Simulation summary

formula & symmetry & case & method & WF [eV] \\
\hline
HfPt$_5$Si & P4/mmm, No. 123 & (1 1 3) face & r2SCAN & 5.1 \\
Ti$_2$RuCu & P4/mmm, No. 123 & (1 1 1) face & r2SCAN & 4.3 \\
Sr2Ni3 & R-3m & (0001) surface & r2SCAN & 3.0 \\
Mn$_2$Ga$_9$ & P2$_1$/c, No. 14 & (1 1 0) face & r2SCAN & 4.3 \\
Y$_5$Ni$_{10}$Al$_2$ & Cm, No. 8 & (0 1 0) face, no spin & r2SCAN & 3.6 \\
LaNi$_3$Ge$_3$ & C2/m, No. 12 & (0 0 1) face, no spin & r2SCAN & 4.8 \\
Sc2Ta2W3Re2 & P-3m1 & (0001) surface & r2SCAN+rVV10 & 3.5 \\
GaTh$_2$Hf$_3$N$_3$ & Cmcm, No. 63 & (0 1 1) face & r2SCAN & 3.2 \\
Ba$_2$PdSi & P2$_1$/m, No. 11 & (0 0 1) face & r2SCAN & 1.7 \\
Co$_3$Pt$_5$ & Cmmm, No. 65 & (1 1 1) face & r2SCAN & 5.0 \\
Ti$_3$Ir$_2$Au$_2$C$_2$ & P$\bar{3}$m1, No. 164 & (0001) face & r2SCAN & 5.2 \\
YZrNi$_2$ & P2$_1$/m, No. 11 & (1 0 0) face, no spin & r2SCAN & 3.2 \\